Calculated properties

Calculations on WOF₄(g) + 3 H₂(g) → W(s) + H₂O(g) + 4 HF(g) with ωB97M(2) with measured sublimation enthalpies (remark: the same calculation in ωB97M-V missed its lab check) yield a reaction enthalpy ΔH at T = 298 K of 1.86 eV.

Calculations on the reaction Ti(CH3)Cl3(g) + Si2Cl6(g) + 5 H2(g) → TiSi2(s) + CH4(g) + 9 HCl(g) with ωB97M-V with measured sublimation enthalpies and rev-vdW-DF2's formation energy of the solid (remark: this method missed its lab check) yield a reaction enthalpy ΔH at T = 298 K of 4.78 eV.

With ωB97M(2) with measured sublimation enthalpies, we obtain for the reaction NiCp2(g) + 10 NH3(g) → Ni(s) + 10 HCN(g) + 15 H2(g) (remark: the same calculation in ωB97M-V missed its lab check) a reaction enthalpy ΔH at T = 298 K of 16.25 eV.

With ωB97M-V with measured sublimation enthalpies and rev-vdW-DF2's formation energy of the solid, we obtain for CoH(PF₃)₄(g) + 2 SiH₃N(CH₃)₂(g) = CoSi₂(s) + 2 HN(CH₃)₂(g) + 4 PF₃(g) + (5/2) H₂(g) (remark: this method missed its lab check) a reaction enthalpy ΔH at T = 298 K of -0.23 eV.

With ωB97M-V with measured sublimation enthalpies, we obtain for the reaction Ir(acac)(CO)2(g) + 3/2 N2H4(g) → Ir(s) + 3 HCN(g) + 4 CO(g) + 5 H2(g) (acac: acetylacetonate) (remark: this method missed its lab check) a reaction enthalpy ΔH at T = 298 K of 5.34 eV.

Calculations on the reaction Co(tmeda)Cl2(g) + 2 SiH(CH3)3(g) → Co(s) + tmeda(g) + 2 SiCl(CH3)3(g) + H2(g) (tmeda: tetramethylethylenediamine) with ωB97M(2) with measured sublimation enthalpies (remark: the same calculation in ωB97M-V missed its lab check) yield a reaction enthalpy ΔH at T = 298 K of -0.53 eV.

With ωB97M-V with measured sublimation enthalpies, we obtain for the reaction PtF6(g) + 3 N2H4(g) → Pt(s) + 3 NHNH(g) + 6 HF(g) (remark: this method missed its lab check) a reaction enthalpy ΔH at T = 298 K of -7.74 eV.